- Tb2ThNi2 (space group C2/m, #12), species: H2: r2SCAN exothermicity of the H2 uptake reaction 2.35 eV per molecule, first-step gravimetric H2 capacity 0.30 %
- SrGdPt2 (space group Pmmn, #59), species: H2 O2: r2SCAN exothermicity of the H2 uptake reaction 1.30 eV per molecule, first-step gravimetric H2 capacity 0.11 %, exothermicity of the O2 uptake reaction 10.53 eV per molecule, first-step gravimetric O2 capacity 0.8 %
- Tm5Pd2Tl (space group I4/mcm, #140), species: H2: r2SCAN exothermicity of the H2 uptake reaction 2.28 eV per molecule, first-step gravimetric H2 capacity 0.21 %